Formula, Symmetry, System, Functional, Remark, Result
ZrWN2, "P4/mmm, no. 123", -, rSCAN, -, density of states within about 0.2 eV of the Fermi energy 0.547 states/eV per atom; mean carrier speed at the Fermi energy 6.058 10⁵ m/s
ZrTaSi2, Pmm2, -, revPBE, -, density of states within about 0.2 eV of the Fermi energy 0.524 states/eV per atom; mean carrier speed at the Fermi energy 5.671 10⁵ m/s
hcp Cu, P63/mmc, -, LDA (VWN), -, density of states within about 0.2 eV of the Fermi energy 0.323 states/eV per atom; mean carrier speed at the Fermi energy 9.686 10⁵ m/s
CoPt2Ni, Cm, -1% uniaxial strain along [100], DFT (PBEsol), -, density of states within about 0.2 eV of the Fermi energy 1.166 states/eV per atom; mean carrier speed at the Fermi energy 2.859 10⁵ m/s; spin polarisation of the electronic states near the Fermi level -55.06 %; maximum site-projected spin moment 1.874 Bohr magnetons; strain energy Es 1.274 meV per atom; axial stress under uniaxial loading (tensile positive) -3.035 GPa
Cu2Ag5In3, "Pm, no. 6", under biaxial strain of +1.5% in the (001) plane, r2SCAN meta-GGA, -, density of states within about 0.2 eV of the Fermi energy 0.318 states/eV per atom
InGaSe3, R32, -, DFT (PBEsol), doubtful, density of states within about 0.2 eV of the Fermi energy 0.026 states/eV per atom
Cu2NiSn, "Pm, no. 6", +1.5% shear deformation between [001] and [010], DFT (PBE), -, density of states within about 0.2 eV of the Fermi energy 0.431 states/eV per atom
Ta2NbC3, "Immm, no. 71", -, DFT (PBE), -, density of states within about 0.2 eV of the Fermi energy 0.321 states/eV per atom
CoMo2, Fmmm, -, vdW-DF-cx, -, density of states within about 0.2 eV of the Fermi energy 0.590 states/eV per atom; mean carrier speed at the Fermi energy 4.863 10⁵ m/s; Voigt–Reuss–Hill shear modulus 79.88 GPa; Young's modulus E in the Hill approximation 218.8 GPa; Hill-averaged Poisson ratio 0.369; longitudinal wave velocity of the polycrystalline aggregate 6.156 km s⁻¹
CoFe2, "Fmmm, no. 69", under biaxial strain of -3% in the (001) plane, DFT (PBEsol), -, density of states within about 0.2 eV of the Fermi energy 0.785 states/eV per atom; mean carrier speed at the Fermi energy 3.638 10⁵ m/s; spin polarisation of the electronic states near the Fermi level -32.30 %; maximum site-projected spin moment 2.450 Bohr magnetons
LiInO2, "P4/mmm, no. 123", under 10 GPa, DFT-LDA, -, density of states within about 0.2 eV of the Fermi energy 0.069 states/eV per atom
MgPd2Sn2, "P4/nmm, no. 129", -, r2SCAN meta-GGA, doubtful, density of states within about 0.2 eV of the Fermi energy 0.397 states/eV per atom
HfCrN2, "P-6m2, no. 187", in the HfWN2 lattice, r2SCAN+rVV10, doubtful, density of states within about 0.2 eV of the Fermi energy 0.372 states/eV per atom; mean carrier speed at the Fermi energy 1.537 10⁵ m/s
hexagonal diamond Sn, P63/mmc, -, PBE+SOC, doubtful, density of states within about 0.2 eV of the Fermi energy 0.047 states/eV per atom
ordered Hf0.5Zr0.5N, "P4/nmm, no. 129", in the HfTiN2 lattice, TPSS, -, density of states within about 0.2 eV of the Fermi energy 0.276 states/eV per atom
MnTe, "P63/mmc, no. 194", under 2 GPa, DFT (PBEsol), doubtful, density of states within about 0.2 eV of the Fermi energy 0.463 states/eV per atom
LaPt5, P6/mmm, -, rSCAN, doubtful, density of states within about 0.2 eV of the Fermi energy 0.695 states/eV per atom
Ru3Si2, P-6m2, -, LAK, -, density of states within about 0.2 eV of the Fermi energy 0.895 states/eV per atom
Ba2MnNiO6, P4/mmm, -, DFT (PBEsol), -, density of states within about 0.2 eV of the Fermi energy 0.980 states/eV per atom; spin polarisation of the electronic states near the Fermi level 3.84 %; maximum site-projected spin moment 2.125 Bohr magnetons
B2 PbSe, -, -, rVV10, doubtful, density of states within about 0.2 eV of the Fermi energy 0.404 states/eV per atom
Hf2CSi, "Pmmn, no. 59", -, r2SCAN+SOC, -, density of states within about 0.2 eV of the Fermi energy 0.218 states/eV per atom
Fe6GaSn, P4/mmm, at 15 GPa, DFT (PBE), -, density of states within about 0.2 eV of the Fermi energy 0.614 states/eV per atom; spin polarisation of the electronic states near the Fermi level -42.68 %; maximum site-projected spin moment 2.210 Bohr magnetons
Ga2NAs, "P3m1, no. 156", under biaxial strain of -0.5% in the (10-10) plane, SCAN, -, density of states within about 0.2 eV of the Fermi energy 0.130 states/eV per atom
Pt2Ni2Ga3Al3, "Pm, no. 6", under biaxial strain of +3% in the (001) plane, DFT (PBE), -, density of states within about 0.2 eV of the Fermi energy 0.237 states/eV per atom; strain energy Es 19.84 meV per atom; mean in-plane stress (negative in compression) 6.631 GPa